DFT results

| compound | case | functional | remark | ¹⁷O quadrupolar coupling constant C_Q [MHz] | quadrupolar asymmetry |
|---|---|---|---|---|---|
| amorphous InGaZnO$_{4}$ generated with a cooling rate of 270 K/ps | O atom (neighbours Ga at 1.86 Å (which has 4 O), Ga at 1.99 Å (5 O), Zn at 2.04 Å (4 O), Zn at 2.47 Å (4 O); 2.45 Å from the defect) at an O vacancy holding one H (charge +1; as H on metal; the missing O was bonded to 1 Ga and 3 Zn; nearest metals Ga at 1.8 Å, Zn at 2.1 Å, Zn at 2.3 Å, Zn at 2.8 Å and Zn at 2.9 Å) | r2SCAN | such values missed their lab check; a learned potential made the glass | -3.21 | 0.77 |